DFT results

Calculations on the reaction Ta(CH3C(CH2)CH3)Br4* → TaBr4* + CH3C(CH2)CH3* on Al-terminated Al3Ta(110) with RPBE//rev-vdW-DF2 yield an activation energy from the adsorbed reactant of 0.15 eV. With RPBE, we obtain for Al at the Mo Σ3 (111) symmetric tilt GB with [1-10] tilt axis (bcc) (area per solute atom of 0.69 nm²) (remark: the same calculation in r2SCAN missed its lab check) a solute binding energy at the most stable site relative to a substitutional site in bulk Mo, negative if bound of -0.19 eV. Calculations on Ru(CO)2(a) → Ru(CO)(a) + CO(a) on nitrogen-precovered ruthenium (0001) at 3.9 N nm⁻² (cell cross-section 1.02 nm^2) with RPBE//rev-vdW-DF2 (remark: this method puts whole depositions too far uphill; the search may have missed a lower arrangement of the layer) yield a ΔE_r (each adsorbed species calculated separately) of 0.27 eV. With RPBE, we obtain for LiIrIn2 (space group Fm-3m) (remark: not checked against measurements) a product of bulk resistivity and electron mean free path, ρ₀λ, for constant mean free path of 10.1 ×10⁻¹⁶ Ω m². With r2SCAN+rVV10, we obtain for a surface Si atom (bonded to H, Si and Ge, and to F of the adsorbate; level with the adsorbate-free surface's top heavy atom) beside reacted NF3 (split into F2N (on Ge) and F (on Si)) on (100)-oriented Si0.5Ge0.5 in the 2×1 dimer reconstruction with one chemisorbed H at every dimer atom (surface coverage 0.82 nm⁻²) (remark: one random arrangement of the alloy; other products may be lower) a length of the Si–H bond of 1.49 Å, a Si–Si bond length of 2.35 Å, a length of the Si–Ge bond of 2.38 Å and a Si–F(ads) bond length of 1.61 Å. With HSE06, we obtain for a Ge vacancy close to the interface of a Si0.75Ge0.25 epilayer pseudomorphically strained to Si(001) (z = 7.6 Å into Si0.75Ge0.25, with z = 0 at interface 1, site surrounded by 2 Ge and 2 Si nearest neighbours) (remark: one site in one model; this method missed its lab check) an isotropic 73Ge hyperfine splitting constant of the atom bearing the most spin density, in the +1 charge state of -130.3 MHz. With rev-vdW-DF2, we obtain for AA-stacked bilayer 1T-SnSe2 (site letters run upward through the stack, cations lowercase and anions uppercase) (remark: not checked against measurements) a rigid-layer shear mode frequency of 19.2 cm⁻¹ and an interlayer breathing mode frequency in the rigid-layer approximation of 26.3 cm⁻¹. Calculations on ZrIr (space group Cmcm) (r2SCAN structure, axes a < c < b) with r2SCAN with spin–orbit coupling + Boltzmann transport with a constant mean free path (remark: not checked against measurements) yield a relative resistivity change in a transverse magnetic field (orbital effect, averaged over three axes, B times mean free path of 100 T nm) of 1.2 %, a relative resistivity change in a transverse magnetic field (orbital effect, averaged over three axes, B times mean free path of 1000 T nm) of 45 %, an orbital magnetoresistance with field parallel to current (average of three axes, B times mean free path = 100 T nm) of 0.28 % and an orbital magnetoresistance with field parallel to current (average of three axes, B times mean free path = 1000 T nm) of 5.3 %.